According to r²SCAN+rVV10, an antiparallel bilayer of GaSe with its upper layer shifted 5/6 of the cell's long diagonal from AbbA AccA stacking (sites lettered from the bottom, anions in capitals, AbbA BaaB is at 1/3) (remark: not checked against measurements) has an energy relative to AbbA BaaB stacking of 42.37 meV per unit cell and an interlayer spacing between the facing atomic planes of 3.690 Å.
According to r²SCAN+rVV10, an antiparallel bilayer of InSe in AbbA CbbC stacking (sites lettered from the bottom, anions in capitals) (remark: not checked against measurements) has an energy relative to AbbA BaaB stacking of 0.60 meV per unit cell.